## 3C-SiC (F-43m), Mg on Si's site, net spin 2 μB at charge 0 and 1 μB at charge -1
DD-r2SCAN results
mass-weighted structural difference ΔQ = (Σ m<sub>i</sub> ΔR_i²)^½ between charge states 0 and -1: 0.78 amu^½ Å
largest single-atom relaxation between charge states 0 and -1: 0.08 Å

## O interstitial near the o-Hf<sub>0.5</sub>Zr<sub>0.5</sub>O<sub>2</sub>(100)/a-SiO<sub>2</sub> interface, 3.0 Å into the orthorhombic Hf0.5Zr0.5O2 from interface 2, bonded to 1 Hf + 2 Zr at charge +1, bonded to 1 Hf + 2 Zr at charge -2
HSE06 results
remark: one site in one model; the defect moves or rebonds away from this site; its depth differs with its charge; this method missed its lab check; includes rebonding
mass-weighted atomic displacement on charge capture or emission, ΔQ (0/-2): 19.5 amu^½ Å

## an O vacancy near the interface of amorphous Al2O3 on SnO(001), 3.8 Å into the amorphous Al2O3 from interface 2, at a site bonded to 3 Al
HSE06+D3(BJ) results
remark: one site in one model; one charge is only metastable; this method missed its lab check; includes rebonding
mass-weighted atomic displacement on charge capture or emission, ΔQ (+1/0): 8.2 amu^½ Å

## quartz (SiO<sub>2</sub>) (P3<sub>2</sub>21, no. 154), complex formed by a B atom occupying a Si lattice site and the Cu interstitial (B<sub>Si</sub>–Cu<sub>i</sub>), net spin 1 μB at charge -1 and 0 μB at charge -2, in a metastable form at charge -1
HSE06 results
remark: it has rearranged away from the named sites; one charge is never the lowest (negative U)
mass-weighted structural difference ΔQ = (Σ m<sub>i</sub> ΔR_i²)^½ between charge states -1 and -2: 4.71 amu^½ Å
largest single-atom relaxation between charge states -1 and -2: 0.38 Å

## alpha-Al<sub>2</sub>O<sub>3</sub> (R-3c, no. 167), Ag atom occupying an Al lattice site (Ag<sub>Al</sub>), net spin 2 μB at charge 0 and 1 μB at charge -1
r2SCAN results
mass-weighted structural difference ΔQ = (Σ m<sub>i</sub> ΔR_i²)^½ between charge states 0 and -1: 1.79 amu^½ Å
largest single-atom relaxation between charge states 0 and -1: 0.13 Å

## m-HfO<sub>2</sub>, complex formed by a N atom occupying an O lattice site and a N atom occupying an O lattice site (N<sub>O</sub>–N<sub>O</sub>), on the O site with 3 Hf neighbours at a mean 2.08 Å and the O site with 3 Hf neighbours at a mean 2.08 Å, net spin 0 μB at charge 0 and 1 μB at charge -1, in a metastable form at charge -1
r2SCAN results
remark: it has rearranged away from the named sites; one charge is never the lowest (negative U)
mass-weighted structural difference ΔQ = (Σ m<sub>i</sub> ΔR_i²)^½ between charge states 0 and -1: 3.77 amu^½ Å
largest single-atom relaxation between charge states 0 and -1: 0.27 Å

## an N vacancy near the interface of Si3N4 on the polar faces of Al0.25Ga0.75N, 1.5 Å into the amorphous Si3N4 from interface 1, the metal face, (0001), of Al0.25Ga0.75N against Si3N4, at a site bonded to 1 Ga + 2 Si
HSE06 results
remark: one site in one model; the defect moves or rebonds away from this site; not converged with the cell's size; this method missed its lab check; includes rebonding
mass-weighted atomic displacement on charge capture or emission, ΔQ (+1/-1): 7.9 amu^½ Å

## N-on-O substitutional defect near the amorphous Al<sub>2</sub>O<sub>3</sub>/amorphous InGaZnO<sub>4</sub> heterointerface, 1.8 Å into the amorphous InGaZnO4 from interface 2, at a site bonded to 2 In + 2 Zn
HSE06 results
remark: one site in one model; the glass itself may hold the carrier; includes a wider rearrangement of the stack; not converged with the cell's size; an unsure charge correction; this method missed its lab check; includes rebonding
mass-weighted atomic displacement on charge capture or emission, ΔQ (+4/-1): 35.1 amu^½ Å